Hf6PtBi in Pm-3, cubic by DFT-r2SCAN => average atomic basin volume of hafnium from Bader analysis 18.1 Å^3, average atomic basin volume of platinum from Bader analysis 29.5 Å^3, average atomic basin volume of bismuth from Bader analysis 28.7 Å^3
BaYPt10 in Pmmm, orthorhombic by DFT-r2SCAN => average atomic basin volume of barium from Bader analysis 22.2 Å^3, average atomic basin volume of yttrium from Bader analysis 15.1 Å^3, average atomic basin volume of platinum from Bader analysis 18.7 Å^3